Calculated properties

| Formula | Space group | Case | Functional | Computed lowest direct bandgap [eV] |
|---|---|---|---|---|
| Li2PbGeS4 | I-42m | -1.2% uniaxial strain along [001] | DD-r2SCANH | 3.503 |
| Mg2Pb3S3Se2 | R-3m, rhombohedral | biaxial ε_∥ = -2%, (10-10) plane | r²SCAN | 1.156 |
| potassium sodium lead oxide (K2Na2PbO4) | C2/m, monoclinic | - | HSE | 2.430 |
| alpha-zinc pyrovanadate | C2/c, monoclinic | -1.5% [001] uniaxial strain | r²SCAN | 2.901 |